polar orthorhombic (Pca21) ZrO2 with Lu on 3.12% of the cation sites and Ta on 3.12% of the cation sites (stress-free, one quasi-random Zr30LuTaO64 cell, lowest unconstrained path found for polarization reversal in 32 formula units) was studied in r²SCAN+rVV10, where its V/N_cation at the transition state equals 33.93 Å^3 and its theoretical E_gap (at the transition state) equals 4.39 eV. Within r²SCAN+rVV10, cerium-doped HfO2 in the polar Pca2_1 phase, Ce on 12.5% of cation sites (stress-free, one quasi-random Hf28Ce4O64 cell, uniform polarization reversal with the polar and spacer layers swapping roles) (remark: another path to the same state is lower) is found to have a V/N_cation at the transition state of 36.14 Å^3 and a theoretical E_gap (at the transition state) of 2.45 eV. GaN:Y (33.3 cat%), layered hexagonal structure with the layers fixed flat (stress-free, one quasi-random Ga32Y16N48 cell) was studied in r²SCAN+rVV10, where its volume/cation equals 26.02 Å^3 and its ratio of the c to the a lattice parameter equals 1.358. Within r²SCAN+rVV10, polar orthorhombic Hf0.5Zr0.5O2 whose cation sites are 3.12% La and 3.12% Y, with 1.56% of the O sites vacant to compensate (stress-free, one quasi-random Hf15Zr15LaYO63 cell, uniform polarization reversal through the tetragonal structure) is found to have a V/N_cation at the transition state of 34.02 Å^3 and a theoretical E_gap (at the transition state) of 4.04 eV. HfO2 + 9.38 at.% Zn (cation basis), orthorhombic Pbca, antipolar, with 4.69% of O sites empty to balance the dopant charge (stress-free, one quasi-random Hf29Zn3O61 cell) was studied in r²SCAN+rVV10, where its volume/cation equals 32.78 Å^3. germanium-doped ZrO2 in the polar Pca2_1 phase, Ge on 9.38% of cation sites (stress-free, one quasi-random Zr29Ge3O64 cell) was studied in r²SCAN+rVV10 (remark: the polar phase is strongly distorted), where its volume/cation equals 33.77 Å^3 and its average anion off-centring along the polar direction, relative to the fluorite sites equals 0.199 Å. Within r²SCAN+rVV10, polar Pca2₁ HfO2 containing Sc on 6.25% of cation sites together with compensating O-site vacancies on 1.56% of O sites ((001) film at -2% biaxial strain, one quasi-random Hf30Sc2O63 cell) is found to have a volume/cation of 32.25 Å^3, an average anion off-centring along the polar direction, relative to the fluorite sites of 0.285 Å and a (σxx + σyy)/2 with z along the plane normal, tensile positive of -10.2 GPa. polar orthorhombic (Pca21) Hf0.5Zr0.5O2 with Ga on 6.25% of the cation sites and compensating vacancies on 1.56% of the O sites ((001) film at +2% biaxial strain, one quasi-random Hf15Zr15Ga2O63 cell, uniform polarization reversal through the tetragonal structure) was studied in r²SCAN+rVV10 (remark: the tetragonal structure is distorted), where its V/N_cation at the transition state equals 34.47 Å^3 and its theoretical E_gap (at the transition state) equals 3.92 eV.